Calculated properties

1. Be diffusion along the Σ11 (113)[1-10] symmetric tilt grain boundary in fcc Rh: r²SCAN (remark: this method missed its lab check) energy difference between substitutional Be and the most stable state of Be there 0.04 eV, energy difference between the substitutional Be–vacancy pair on Rh sites and the most stable state of Be there 1.56 eV, ΔE of the Be interstitial or interstitialcy vs. the most stable Be configuration there 0.00 eV